First-principles data

At the r2SCAN+rVV10 level, the band of the Si-O stretch of OH bonded to Si (mixed with the motion of the slab's own bonds; the higher in wavenumber of 2 such; one mode per cell) at the reacting site after the step Ge-O-H* + HfCl4 → Ge-O-HfCl3* + HCl (earlier: GeCl4 binds at O-H and loses Cl as HCl, then H2O replaces the grafted group's Cl with OH, releasing HCl (three times)) on hydroxylated α-cristobalite SiO₂(101) (single silanols, 4.9 OH/nm²) (computational cell 1.6 nm² in area) (remark: the product may have lower forms) shows a d_avg of the bonds involved in the stretching mode of 1.613 Å, a Cartesian interatomic force constant along the bond of 29.5 eV/Å² and a contribution of the assigned motion to the band of 77 %.